| Crystal | Case | Functional | Remark | Result |
|---|---|---|---|---|
| OH-terminated α-cristobalite SiO2(101), 4.9 single SiOH/nm² | reaction O-Sb(OEt)2* + H → O-Sb(OEt)(OCHMe)* + H2 (hydrogen abstraction by a radical; following O-H* + Sb(OEt)3 → O-Sb(OEt)2* + EtOH; the grafted Sb is bonded to one O of the surface), slab model with a 1.63 nm² lateral cell | rev-vdW-DF2//r2SCAN+rVV10 | not checked against measurements | reactant adsorption energy (negative if bound) -0.08 eV; reaction energy after desorption of the gaseous product, relative to the separated reactants -0.57 eV; ΔE_rxn from the separated reactants to the adsorbed products, prior to desorption -0.63 eV; E_des (product) 0.06 eV |
| Ge(100)(2×1) with two H atoms per dimer (one on each Ge) | etch step (*Ge)2(*GeH)GeH + NF2(g) → (*Ge)2(*GeH)Ge• + NHF2(g) (NF2• taking H), simulation box with 1.28 nm² in-plane area | rev-vdW-DF2//r2SCAN+rVV10 | not checked against measurements | E_ads of the reactant (negative if bound) -0.13 eV; relative energy of the separated products (separated reactants = 0) -0.26 eV; ΔE (separated reactants → adsorbed products) -0.50 eV; energy required to desorb the volatile reaction product 0.24 eV |